Calculations on monoclinic MgZn2O3 (Cc, #9) with MACE-MPA-0 (machine-learned potential) yield a cell volume per atom of 12.3 Å3/atom.
With PET-OMat-S (machine-learned potential), we obtain for rhombohedral IrPt3Ni3 (R-3, #148) (remark: without LO-TO splitting) an ω_max(Γ) of 237 cm-1.
With EAM (force field), we obtain for monoclinic Ti7FeCo5 (Cm, #8) (remark: doubtful: it relaxed to a cell whose proportions differ from the given one's by over 8%) a G_Hill of 46.48 GPa, a Young's modulus (Voigt–Reuss–Hill average) of 125.6 GPa, a highest Gamma-point phonon wavenumber of the calculated cell of 375.9 cm-1, a formation energy referenced to the R-3m phases of Ti7Co6 and Ti7Fe6 of -1.606 meV/atom, a νH of 0.351 and a longitudinal acoustic velocity (polycrystalline average) of 5.777 km/s.
With mBEEF, we obtain for a (100)-oriented film of SrPdAl3 (roughly 13 Å in thickness, outermost Al sites occupied by Ga) (remark: doubtful) a DOS near EF (about ±0.2 eV) of 0.476 states/eV per atom.